vendidaite (Al2(SO4)(OH)3Cl·6H2O) | r2SCAN | r2SCAN band gap without spin-orbit coupling 6.30 eV